Q: What does PBEsol give for rutile TiO2 with 1 Mg for Ti and 1 O vacancy in 8 formula units (lowest arrangement found, (101) film clamped to the lattice of IrO2, space group P1, the ideal rutile cell's axes, single domain at 0 K and fixed strain) (remark: the same calculation in r2SCAN+rVV10 missed its lab check; for one orientation of the dopants; the cell is polar, so this may be a frozen ferroelectric's response; undoped rutile TiO2 comes out much too soft)?
A: The permittivity between fields of ±1 MV/cm (normal to the film) is 93.2, the polarization induced by 1 MV/cm (normal to the film, in the stiffer sense) is 7.88 μC/cm² and the energy density stored at 1 MV/cm (normal to the film, in the stiffer sense) is 3.78 J/cm³.

Task: estimate the LDA result for TiO2:Zr (rutile, 1 Zr_Ti in 8 f.u.) ((101) film clamped to the lattice of MoO2, space group P1, the ideal rutile cell's axes, single domain at 0 K and fixed strain) (remark: the same calculation in r2SCAN+rVV10 missed its lab check; for one orientation of the dopants; the cell is polar, so this may be a frozen ferroelectric's response; undoped rutile TiO2 comes out much too soft).
Answer: permittivity between fields of ±1 MV/cm (normal to the film) 145, polarization induced by 1 MV/cm (normal to the film, in the stiffer sense) 12.65 μC/cm² and energy density stored at 1 MV/cm (normal to the film, in the stiffer sense) 6.39 J/cm³

Q: What does r2SCAN+rVV10 with PBEsol's Born charges and ε∞ give for Ruddlesden-Popper Sr3Ti2O7 ((001) film at -3% biaxial strain, space group Ccce, the ideal Ruddlesden-Popper cell's axes a ≤ b, single domain at 0 K and fixed strain) (remark: this method missed its lab check)?
A: The permittivity between fields of ±1 MV/cm (normal to the film) is 38.5, the polarization induced by 1 MV/cm (normal to the film) is 3.32 μC/cm² and the energy density stored at 1 MV/cm (normal to the film) is 1.65 J/cm³.

Task: estimate the PBEsol result for anatase TiO2 co-doped with 2 La substituting for Ti and 2 interstitial Li per 8 formula units (lowest arrangement found, stress-free, space group P-1, the ideal anatase cell's axes a ≤ b, single domain at 0 K and fixed strain) (remark: the same calculation in r2SCAN+rVV10 missed its lab check; the anatase cell is partly reconstructed).
Answer: permittivity between fields of ±1 MV/cm (along a) 54.9, polarization induced by 1 MV/cm (along a) 4.77 μC/cm² and energy density stored at 1 MV/cm (along a) 2.41 J/cm³

Task: estimate the r2SCAN+rVV10 with PBEsol's Born charges and ε∞ result for a cell of 16 MgO formula units in the NaCl structure with 1 Ca substituting for Mg (stress-free, space group Im-3m, pseudocubic axes a ≤ b ≤ c, single domain at 0 K and fixed strain) (remark: not checked against measurements; r2SCAN+rVV10 misses the rise in permittivity seen in real (Be,Mg)O films).
Answer: permittivity between fields of ±1 MV/cm (along c) 10.4, polarization induced by 1 MV/cm (along c) 0.83 μC/cm² and energy density stored at 1 MV/cm (along c) 0.42 J/cm³

Q: What does r2SCAN+rVV10 with PBEsol's Born charges and ε∞ give for rutile TiO2 with 2 Ti replaced by La and 1 oxygen vacancy in a supercell of 16 formula units (lowest arrangement found, stress-free, space group P1, the ideal rutile cell's axes a ≤ b, single domain at 0 K and fixed strain) (remark: this method missed its lab check; the rutile cell is partly reconstructed; the rutile cell can't hold a distortion that may lower it; undoped rutile TiO2 comes out much too soft)?
A: The permittivity between fields of ±1 MV/cm (along c) is 76.0, the polarization induced by 1 MV/cm (along c, in the stiffer sense) is 6.58 μC/cm², the energy density stored at 1 MV/cm (along c, in the stiffer sense) is 3.35 J/cm³, the polarization induced by 1 MV/cm (along c, in the softer sense) is 6.70 μC/cm² and the energy density stored at 1 MV/cm (along c, in the softer sense) is 3.42 J/cm³.

Q: What does PBEsol give for calcium- and tantalum-doped TiO2 anatase (1 Ca and 2 Ta in place of titanium in 8 formula units) (lowest arrangement found, stress-free, space group P1, the ideal anatase cell's axes a ≤ b, single domain at 0 K and fixed strain) (remark: the same calculation in r2SCAN+rVV10 missed its lab check; the field probably drives it into or near another form; the cell is polar, so this may be a frozen ferroelectric's response)?
A: The permittivity between fields of ±1 MV/cm (along b) is 93.4, the polarization induced by 1 MV/cm (along b, in the stiffer sense) is 5.06 μC/cm², the energy density stored at 1 MV/cm (along b, in the stiffer sense) is 2.59 J/cm³, the polarization induced by 1 MV/cm (along b, in the softer sense) is 11.31 μC/cm² and the energy density stored at 1 MV/cm (along b, in the softer sense) is 6.78 J/cm³.

Q: What does r2SCAN+rVV10 with PBEsol's Born charges and ε∞ give for rutile TiO2 ((001) film at 0% biaxial strain, space group P42/mnm, the ideal rutile cell's axes a ≤ b, single domain at 0 K and fixed strain) (remark: this method missed its lab check; undoped rutile TiO2 comes out much too soft)?
A: The permittivity between fields of ±1 MV/cm (normal to the film) is 304, the polarization induced by 1 MV/cm (normal to the film) is 26.83 μC/cm² and the energy density stored at 1 MV/cm (normal to the film) is 11.29 J/cm³.

Task: estimate the PBEsol result for Y/F co-substituted rutile TiO2 (2 Ti-site Y and 2 O-site F per 8 f.u.) (lowest arrangement found, stress-free, space group P1, the ideal rutile cell's axes a ≤ b, single domain at 0 K and fixed strain) (remark: the same calculation in r2SCAN+rVV10 missed its lab check; the rutile cell is partly reconstructed; undoped rutile TiO2 comes out much too soft).
Answer: permittivity between fields of ±1 MV/cm (along c) 42.3, polarization induced by 1 MV/cm (along c, in the stiffer sense) 3.63 μC/cm², energy density stored at 1 MV/cm (along c, in the stiffer sense) 1.80 J/cm³, polarization induced by 1 MV/cm (along c, in the softer sense) 3.67 μC/cm² and energy density stored at 1 MV/cm (along c, in the softer sense) 1.83 J/cm³

Q: What does PBEsol give for rutile TiO2 with 1 Al for Ti and 1 Cl for O in 16 formula units (lowest arrangement found, stress-free, space group Cm, the ideal rutile cell's axes a ≤ b, single domain at 0 K and fixed strain) (remark: the same calculation in r2SCAN+rVV10 missed its lab check; the rutile cell can't hold a distortion that may lower it; the cell is polar, so this may be a frozen ferroelectric's response; undoped rutile TiO2 comes out much too soft)?
A: The permittivity between fields of ±1 MV/cm (along c) is 300, the polarization induced by 1 MV/cm (along c, in the stiffer sense) is 21.61 μC/cm², the energy density stored at 1 MV/cm (along c, in the stiffer sense) is 9.25 J/cm³, the polarization induced by 1 MV/cm (along c, in the softer sense) is 31.42 μC/cm² and the energy density stored at 1 MV/cm (along c, in the softer sense) is 11.38 J/cm³.

Q: What does LDA give for rutile TiO2 with 1 Zn for Ti and 2 Sb for Ti in 8 formula units (lowest arrangement found, stress-free, space group Imm2, the ideal rutile cell's axes a ≤ b, single domain at 0 K and fixed strain) (remark: the same calculation in r2SCAN+rVV10 missed its lab check; the cell is polar, so this may be a frozen ferroelectric's response; undoped rutile TiO2 comes out much too soft)?
A: The permittivity between fields of ±1 MV/cm (along b) is 85.2, the polarization induced by 1 MV/cm (along b) is 7.45 μC/cm² and the energy density stored at 1 MV/cm (along b) is 3.41 J/cm³.

Task: estimate the LDA result for perovskite (SrTiO3)_8 containing 4 substitutional Ca at Sr positions (one quasi-random cell, (110) film at 0% biaxial strain, space group Pm, pseudocubic axes a ≤ b, single domain at 0 K and fixed strain) (remark: the same calculation in r2SCAN+rVV10 missed its lab check; the perovskite cell's tilts and polarity may come from its cation order; for one orientation of the dopants; the cell is polar, so this may be a frozen ferroelectric's response; omits the quantum motion that keeps real SrTiO3 non-polar).
Answer: permittivity between fields of ±1 MV/cm (normal to the film) 127, polarization induced by 1 MV/cm (normal to the film, in the stiffer sense) 9.84 μC/cm² and energy density stored at 1 MV/cm (normal to the film, in the stiffer sense) 4.03 J/cm³

Task: estimate the r2SCAN+rVV10 with PBEsol's Born charges and ε∞ result for the RP-type layered perovskite Ba3Zr2O7 (stress-free, space group I4/mmm, the ideal Ruddlesden-Popper cell's axes a ≤ b, single domain at 0 K and fixed strain) (remark: not checked against measurements; functionals give different space groups).
Answer: permittivity between fields of ±1 MV/cm (along b) 42.0, polarization induced by 1 MV/cm (along b) 3.63 μC/cm² and energy density stored at 1 MV/cm (along b) 1.78 J/cm³

Task: estimate the PBEsol result for anatase TiO2 with 1 Ga for Ti and 1 Cl for O in 8 formula units (lowest arrangement found, stress-free, space group P1, the ideal anatase cell's axes a ≤ b, single domain at 0 K and fixed strain) (remark: the same calculation in r2SCAN+rVV10 missed its lab check).
Answer: permittivity between fields of ±1 MV/cm (along a) 28.4, polarization induced by 1 MV/cm (along a, in the stiffer sense) 2.41 μC/cm², energy density stored at 1 MV/cm (along a, in the stiffer sense) 1.20 J/cm³, polarization induced by 1 MV/cm (along a, in the softer sense) 2.44 μC/cm² and energy density stored at 1 MV/cm (along a, in the softer sense) 1.22 J/cm³

Q: What does PBEsol give for rutile TiO2 with 2 Ti replaced by Al and 1 oxygen vacancy in a supercell of 8 formula units (lowest arrangement found, (001) film at -1% biaxial strain, space group Cm, the ideal rutile cell's axes a ≤ b, single domain at 0 K and fixed strain) (remark: the same calculation in r2SCAN+rVV10 missed its lab check; undoped rutile TiO2 comes out much too soft)?
A: The permittivity between fields of ±1 MV/cm (normal to the film) is 72.9, the polarization induced by 1 MV/cm (normal to the film, in the stiffer sense) is 5.98 μC/cm² and the energy density stored at 1 MV/cm (normal to the film, in the stiffer sense) is 2.87 J/cm³.

Task: estimate the PBEsol result for Ruddlesden-Popper Sr3Ti2O7 with 1 Sr replaced by La and 1 Ti replaced by Sc per 2 formula units (lowest arrangement found, stress-free, space group P1, the ideal Ruddlesden-Popper cell's axes a ≤ b, single domain at 0 K and fixed strain) (remark: the same calculation in r2SCAN+rVV10 missed its lab check; the cell is polar, so this may be a frozen ferroelectric's response).
Answer: permittivity between fields of ±1 MV/cm (along a) 82.6, polarization induced by 1 MV/cm (along a, in the stiffer sense) 6.42 μC/cm², energy density stored at 1 MV/cm (along a, in the stiffer sense) 2.88 J/cm³, polarization induced by 1 MV/cm (along a, in the softer sense) 8.03 μC/cm² and energy density stored at 1 MV/cm (along a, in the softer sense) 3.72 J/cm³

Q: What does LDA give for a perovskite BaTiO3 supercell of 8 formula units with 1 Ba removed and 2 H added interstitially (lowest arrangement found, stress-free, space group P1, pseudocubic axes a ≤ b ≤ c, single domain at 0 K and fixed strain) (remark: the same calculation in r2SCAN+rVV10 missed its lab check; seems to include a switch that may be irreversible; the cell is polar, so this may be a frozen ferroelectric's response)?
A: The permittivity between fields of ±1 MV/cm (along a) is 129, the polarization induced by 1 MV/cm (along a, in the stiffer sense) is 6.98 μC/cm², the energy density stored at 1 MV/cm (along a, in the stiffer sense) is 3.28 J/cm³, the polarization induced by 1 MV/cm (along a, in the softer sense) is 15.74 μC/cm² and the energy density stored at 1 MV/cm (along a, in the softer sense) is 4.43 J/cm³.

Q: What does r2SCAN+rVV10 with PBEsol's Born charges and ε∞ give for an anatase-type TiO2–HfO2 superlattice with (001) stacking (1 and 1 cation planes in turn, stress-free, space group C2, the ideal anatase cell's axes a ≤ b, single domain at 0 K and fixed strain) (remark: this method missed its lab check; the cell is polar, so this may be a frozen ferroelectric's response)?
A: The permittivity between fields of ±1 MV/cm (normal to the layers) is 22.9, the polarization induced by 1 MV/cm (normal to the layers) is 1.94 μC/cm² and the energy density stored at 1 MV/cm (normal to the layers) is 0.97 J/cm³.

Q: What does PBEsol give for a superlattice built from repeated rutile TiO2/SiO2 (001) bilayers (3 and 3 cation planes in turn, stress-free, space group Amm2, the ideal rutile cell's axes a ≤ b, single domain at 0 K and fixed strain) (remark: the same calculation in r2SCAN+rVV10 missed its lab check; the cell is polar, so this may be a frozen ferroelectric's response; undoped rutile TiO2 comes out much too soft)?
A: The permittivity between fields of ±1 MV/cm (normal to the layers) is 22.6, the polarization induced by 1 MV/cm (normal to the layers) is 1.91 μC/cm² and the energy density stored at 1 MV/cm (normal to the layers) is 0.96 J/cm³.

Q: What does LDA give for CaTiO3 (perovskite) ((111) film at -2% biaxial strain, space group P21/c, pseudocubic axes a ≤ b ≤ c, single domain at 0 K and fixed strain) (remark: the same calculation in r2SCAN+rVV10 missed its lab check; r2SCAN+rVV10 overestimates undoped CaTiO3's permittivity)?
A: The permittivity between fields of ±1 MV/cm (normal to the film) is 121, the polarization induced by 1 MV/cm (normal to the film) is 10.61 μC/cm² and the energy density stored at 1 MV/cm (normal to the film) is 5.12 J/cm³.

Task: estimate the r2SCAN+rVV10 with PBEsol's Born charges and ε∞ result for the rutile modification of TiO2 ((110) film clamped to the lattice of WO2, space group Imma, the ideal rutile cell's axes a ≤ b, single domain at 0 K and fixed strain) (remark: this method missed its lab check; undoped rutile TiO2 comes out much too soft).
Answer: permittivity between fields of ±1 MV/cm (normal to the film) 63.0, polarization induced by 1 MV/cm (normal to the film) 5.49 μC/cm² and energy density stored at 1 MV/cm (normal to the film) 2.71 J/cm³

Task: estimate the PBEsol result for rutile-structured TiO2 with N-for-O substitutions and O vacancies (2 and 1, respectively, per 8 f.u.) (lowest arrangement found, stress-free, space group Imm2, the ideal rutile cell's axes a ≤ b, single domain at 0 K and fixed strain) (remark: the same calculation in r2SCAN+rVV10 missed its lab check; undoped rutile TiO2 comes out much too soft).
Answer: permittivity between fields of ±1 MV/cm (along c) 101, polarization induced by 1 MV/cm (along c) 8.87 μC/cm² and energy density stored at 1 MV/cm (along c) 4.33 J/cm³

Task: estimate the LDA result for rutile TiO2 with 7 Ge for Ti in 8 formula units (one quasi-random cell, stress-free, space group Immm, the ideal rutile cell's axes a ≤ b, single domain at 0 K and fixed strain) (remark: the same calculation in r2SCAN+rVV10 missed its lab check; undoped rutile TiO2 comes out much too soft).
Answer: permittivity between fields of ±1 MV/cm (along b) 19.9, polarization induced by 1 MV/cm (along b) 1.67 μC/cm² and energy density stored at 1 MV/cm (along b) 0.83 J/cm³

Q: What does LDA give for TiO2:Zr (rutile, 1 Zr_Ti in 8 f.u.) ((001) film at +2% biaxial strain, space group C2, the ideal rutile cell's axes a ≤ b, single domain at 0 K and fixed strain) (remark: the same calculation in r2SCAN+rVV10 missed its lab check; functionals disagree on how polar it is; the cell is polar, so this may be a frozen ferroelectric's response; undoped rutile TiO2 comes out much too soft)?
A: The permittivity between fields of ±1 MV/cm (normal to the film) is 193, the polarization induced by 1 MV/cm (normal to the film) is 17.00 μC/cm² and the energy density stored at 1 MV/cm (normal to the film) is 8.29 J/cm³.

Q: What does LDA give for La/Al co-doped SrTiO3 perovskite (1 La replacing Sr and 1 Al replacing Ti per 4 f.u.) (lowest arrangement found, (001) film clamped to the lattice of LaNiO3, space group P2, pseudocubic axes a ≤ b, single domain at 0 K and fixed strain) (remark: the same calculation in r2SCAN+rVV10 missed its lab check; for one orientation of the dopants; omits the quantum motion that keeps real SrTiO3 non-polar)?
A: The permittivity between fields of ±1 MV/cm (normal to the film) is 63.4, the polarization induced by 1 MV/cm (normal to the film, in the stiffer sense) is 5.48 μC/cm² and the energy density stored at 1 MV/cm (normal to the film, in the stiffer sense) is 2.69 J/cm³.

Task: estimate the LDA result for perovskite SrHfO3 ((001) film at -1% biaxial strain, space group P21/m, pseudocubic axes a ≤ b, single domain at 0 K and fixed strain) (remark: not checked against measurements).
Answer: permittivity between fields of ±1 MV/cm (normal to the film) 29.3, polarization induced by 1 MV/cm (normal to the film) 2.50 μC/cm² and energy density stored at 1 MV/cm (normal to the film) 1.26 J/cm³

Q: What does PBEsol give for perovskite BaSnO3 ((001) film at -3% biaxial strain, space group I4/mcm, pseudocubic axes a ≤ b, single domain at 0 K and fixed strain) (remark: not checked against measurements)?
A: The permittivity between fields of ±1 MV/cm (normal to the film) is 23.5, the polarization induced by 1 MV/cm (normal to the film) is 1.99 μC/cm² and the energy density stored at 1 MV/cm (normal to the film) is 0.98 J/cm³.

Q: What does PBEsol give for NaTaO3 (perovskite) ((001) film at -2% biaxial strain, space group Pnma, pseudocubic axes a ≤ b, single domain at 0 K and fixed strain) (remark: the same calculation in r2SCAN+rVV10 missed its lab check; the soft mode is very sensitive to the pseudopotentials)?
A: The permittivity between fields of ±1 MV/cm (normal to the film) is 216, the polarization induced by 1 MV/cm (normal to the film) is 19.02 μC/cm² and the energy density stored at 1 MV/cm (normal to the film) is 5.19 J/cm³.

Task: estimate the LDA result for perovskite (SrHfO3)_8 containing 4 substitutional Ca at Sr positions (one quasi-random cell, stress-free, space group Pm, pseudocubic axes a ≤ b ≤ c, single domain at 0 K and fixed strain) (remark: not checked against measurements; the perovskite cell's tilts and polarity may come from its cation order).
Answer: permittivity between fields of ±1 MV/cm (along a) 34.5, polarization induced by 1 MV/cm (along a) 2.97 μC/cm² and energy density stored at 1 MV/cm (along a) 1.48 J/cm³

Task: estimate the PBEsol result for rutile TiO2 with 1 Hf for Ti in 8 formula units ((110) film at 0% biaxial strain, space group C2/m, the ideal rutile cell's axes a ≤ b, single domain at 0 K and fixed strain) (remark: the same calculation in r2SCAN+rVV10 missed its lab check; for one orientation of the dopants; undoped rutile TiO2 comes out much too soft).
Answer: permittivity between fields of ±1 MV/cm (normal to the film) 155, polarization induced by 1 MV/cm (normal to the film) 13.67 μC/cm² and energy density stored at 1 MV/cm (normal to the film) 5.76 J/cm³

Q: What does r2SCAN+rVV10 with PBEsol's Born charges and ε∞ give for a cell of 16 MgO formula units in the NaCl structure with 2 Be substituting for Mg (one quasi-random cell, (001) film clamped to the lattice of NbN, space group P1, pseudocubic axes a ≤ b, single domain at 0 K and fixed strain) (remark: not checked against measurements; r2SCAN+rVV10 misses the rise in permittivity seen in real (Be,Mg)O films)?
A: The permittivity between fields of ±1 MV/cm (normal to the film) is 7.29, the polarization induced by 1 MV/cm (normal to the film, in the stiffer sense) is 0.55 μC/cm² and the energy density stored at 1 MV/cm (normal to the film, in the stiffer sense) is 0.27 J/cm³.

Q: What does LDA give for rock-salt MgO with 4 Be for Mg in 16 formula units (one quasi-random cell, (111) film at -2% biaxial strain, space group P1, pseudocubic axes a ≤ b ≤ c, single domain at 0 K and fixed strain) (remark: not checked against measurements; for one orientation of the dopants; r2SCAN+rVV10 misses the rise in permittivity seen in real (Be,Mg)O films)?
A: The permittivity between fields of ±1 MV/cm (normal to the film) is 10.4, the polarization induced by 1 MV/cm (normal to the film, in the stiffer sense) is 0.83 μC/cm² and the energy density stored at 1 MV/cm (normal to the film, in the stiffer sense) is 0.41 J/cm³.